Ti4CN3 (C2/m), -1.2% biaxial strain in the (001) plane; GFN1-xTB (tight binding); volume: 9.2 Å³ per atom